According to PBE, the (100) surface of CoPtNi [P4/nmm] (6.6 Å film) has a density of states within about 0.2 eV of the Fermi level of 1.330 states/eV per atom, a spin polarisation near the Fermi level of -69.33 % and a largest spin moment on one atom of 1.994 μB. According to HSE06@PBE, the (11-20) surface of Na3Li3Sb2 [P3m1] (7.6 Å film) has a computed band gap of 1.23 eV. According to PBE, the (010) surface of CoNiSi2 [Pmc21] (17.2 Å film) has a density of states within about 0.2 eV of the Fermi level of 0.416 states/eV per atom. According to PBE, a neutral missing bromine atom (4-fold site) in Sc2PBr3 [P4/mmm, no. 123] (24-atom simulation cell) has a mean outward shift of the defect site's first shell of neighbours of -0.003 Å and a largest shift of a host atom of 0.051 Å.